Calculated properties

AlRb₂H₄F (P4/mmm) by r2SCAN meta-GGA → energy of formation -0.92 eV/atom
LiCu₃Si (lithium copper silicide) (Cmcm) by r2SCAN meta-GGA → net moment 0.00 μB/atom
intermetallic ScNi₄Cu (F4̄3m) by r2SCAN meta-GGA → energy of formation -0.27 eV/atom
SbAs₃Te₆ (Cm), light: sun, lifetime: 1, gap: HSE06, bands: semilocal, shift: 0.19 by a photovoltaic cell's simulation (drift-diffusion from r2SCAN+rVV10 and HSE06, with an input set by hand) (remark: with an input set by hand) → cell efficiency in sunlight 4.65 %, open-circuit voltage in sunlight 0.19 V, short-circuit current per watt in sunlight 490 mA/W, fill factor in sunlight 50 %
In3AlSb4 (P-43m) by r2SCAN+rVV10 → shear modulus 12 GPa, Young's modulus 31 GPa
Ta₃Nb₂B₆ (tantalum niobium boride) (Amm2), (111) slab by r2SCAN meta-GGA → surface energy 3.07 J/m2
Ni₆Si₂B (P6̄2m) by r2SCAN meta-GGA → bulk modulus 235 GPa
γ-vanadium dihydride, no spin by r2SCAN meta-GGA → density 4.79 g/cm³, cohesive energy 3.34 eV/atom, states at Fermi level 0.442 per eV per atom; vs observed: VH2 (Fm-3m): density 4.51 g/cm³, cohesive energy 3.42 eV per atom
Y3Ni2Zn9 (Immm) by r2SCAN meta-GGA → bulk modulus 92 GPa
intermetallic DyNiSn (Pnma) by r2SCAN meta-GGA (remark: 4f moments left out) → net moment 0.00 μB/atom
Cd4MnTe5 (I-4) by r2SCAN+rVV10 → largest atomic moment 4.37 μB, magnetisation 0.00 T, lead of parallel spins over the best other order -5 meV per magnetic atom
BeGeP2 (I-42d) by HSE06, with r2SCAN's spin-orbit correction → calculated band gap in the cell 1.59 eV